NiTmGe2 in Cmcm | r2SCAN | number of 5d electrons per thulium atom in filled states: 2.2 | centroid of the occupied Tm 5d PDOS (E_F = 0): -3.12 eV | number of 3d electrons per nickel atom in filled states: 8.9 | centroid of the occupied Ni 3d PDOS (E_F = 0): -2.50 eV | number of 4s electrons per germanium atom in filled states: 1.3 | centroid of the occupied Ge 4s PDOS (E_F = 0): -9.43 eV
MoCrBiNaO8 in I-4 | r2SCAN | hole effective mass in the ab plane: 3.0 m₀ | m_h* (∥ c): 31 m₀
HfTaMn in I4mm | r2SCAN | σ_abs/V for a small spherical nanoparticle in water at λ = 400–700 nm: 8.4 μm²/μm³ | σ_abs/V for a small spherical nanoparticle in water at λ = 700–1350 nm: 4.9 μm²/μm³
ZrTi4Co5 in P4/mmm | r2SCAN | average interband ε₂ between 800 and 2500 nm: 19
gallium sesquisulfide (Ga2S3) in R-3m | r²SCAN+rVV10 | average QTAIM atomic volume of Ga: 10.6 Å³ | average QTAIM atomic volume of S: 24.3 Å³
FeBaF5 in P2_1/c | r²SCAN+U | number of 5p electrons per barium atom in filled states: 6.0 | centre of gravity of the occupied Ba 5p states with respect to the top of the valence band: -8.98 eV | number of 3d electrons per iron atom in filled states: 5.5 | centre of gravity of the occupied Fe 3d states with respect to the top of the valence band: -5.02 eV | number of 2p electrons per fluorine atom in filled states: 5.7 | centre of gravity of the occupied F 2p states with respect to the top of the valence band: -2.05 eV
Ti3InCN in P-3m1 | r2SCAN | nearest-neighbour Ti–N distance: 2.06 Å | nearest-neighbour Ti–C distance: 2.07 Å | nearest-neighbour Ti–In distance: 2.99 Å
TaMgSrBaO6 in F-43m | r2SCAN | unscreened plasma frequency: 1.79 eV | RMS Fermi velocity: 2.00 ×10⁵ m/s | ρ_0 × λ: 32.0 ×10⁻¹⁶ Ω m² | charge-current spin polarization P_j: -100 %